Simulation summary

Calculations on ferropseudobrookite (ferrous dititanate) with hybrid DFT (HSE06) yield an E_f of -2.82 eV atom⁻¹.

Calculations on LiIr2Zn4 (space group I4/mmm) with DFT (r2SCAN) yield a shear modulus of 52 GPa and a Young modulus of 139 GPa.

Calculations on TaNb2Mo2 intermetallic (space group Cmcm) with DFT (r2SCAN) yield a shear modulus of 60 GPa and a Young modulus of 165 GPa.

Calculations on CaLa8Sc7O24 (calcium lanthanum scandium oxide) (space group P-1) with hybrid DFT (HSE06) yield a computed energy gap of 0.26 eV.